Computed values

Within DFT-r2SCAN, the Be₂CuNi (100) surface in #225 (non-spin-polarized) is found to have a surface energy of 2.34 J m-2.
Sn₂BeMgP₄ in #82 was studied in DFT-HSE06, where its theoretical smallest direct gap equals 1.94 eV and its bandgap calculated with spin–orbit coupling (SOC) equals 1.84 eV.
ordered Ba₀.₇₅Sr₀.₂₅HfO₃ in #229 was studied in DFT-r2SCAN, where its magnetization M equals 0.00 μB per atom.
the PtPd₂S (112) surface in #63 (slab: large) was studied in DFT-r2SCAN, where its energy of oxygen adsorption with the regularized-restored SCAN (r²SCAN) functional equals 1.30 eV, its E_ads of OH (r2SCAN) equals -0.26 eV and its E_ads(O) − E_ads(OH) (r²SCAN) equals 1.56 eV.
Within DFT-r2SCAN, Y2Co14B in P42/mnm (elements: metals) is found to have a ΔE for the lowest-energy site swap of two unlike atoms of 1.62 eV.
the ordered GeTe₀.₅S₁.₅ (110) surface in #82 was studied in DFT-r2SCAN, where its surface energy equals 0.53 J m-2.
Within DFT-r2SCAN, the TlNa₁₄ (001) surface in #136 is found to have a surface energy of 0.24 J m-2.
the Tl₂Ti₂N (0001) surface in #194 was studied in DFT-r2SCAN, where its surface energy equals 0.79 J m-2.
Within DFT-PBEsol, SnIrTi₆O in #31 is found to have a D_calc of 7.66 g cm⁻³, a formation energy ΔEcp relative to the most competing phases of 83 meV/atom and a N(EF) of 0.88 per eV per atom.
WLuO₄ in #13 was studied in r2SCAN+U, where its volume per atom equals 11.8 Å³ per atom.
Ga₅Y₃GeO₁₄ in #150 (non-spin-polarized) was studied in DFT-r2SCAN, where its volume per atom equals 12.0 Å³ per atom.
Within DFT-r2SCAN, the SnCaAs₂ (101̄7) surface in #166 is found to have an adsorption energy of the undissociated H₂O molecule with the r²SCAN meta-GGA of -0.88 eV.
Within DFT-r2SCAN, VLi₂B₄ in #166 is found to have a magnetization M of 0.00 μB per atom.
MoSc₂O₆ in #136 was studied in DFT-HSE06, where its theoretical band-gap energy equals 3.08 eV.
Within DFT-HSE06, Hf₁₆PtZn₁₅O₄₈ in #1 is found to have a magnetization M of 0.00 μB per atom.
Mg₅Sc in #164 was studied in DFT-r2SCAN, where its magnetization M equals 0.00 μB per atom.